Simulation summary

RhPtGe (F-43m) was studied in HSE06 hybrid DFT, where its heat of formation equals -0.66 eV per atom. Sr2CaInN3 (P4/mmm) was studied in BEEF-vdW, where its heat of formation equals -0.44 eV per atom. Within r2SCAN meta-GGA, Rb2BeCdAs2 (P-4m2) is found to have a heat of formation of -0.37 eV per atom. Zn2HfSiO6 (R3) was studied in DFT-LDA (remark: doubtful: it includes the strain energy of another functional's geometry), where its heat of formation equals -2.75 eV per atom.